Simulation summary

At the PET-MAD, on structures that it relaxed and DFT didn't level, a (001)-oriented surface of tetragonal YRh2Si2 (space group I4/mmm) (remark: on the Y side of (001), next to Si and Y) shows a barrier to splitting gaseous H2 by a learned potential, which relaxed the structures of 0.09 eV, a barrier to splitting adsorbed H2 by a learned potential, which relaxed the structures of 0.17 eV, a transition-state energy for splitting H2 by a learned potential, which relaxed the structures of 0.09 eV and an energy of H2's fragments side by side by a learned potential, which relaxed the structures of -0.46 eV.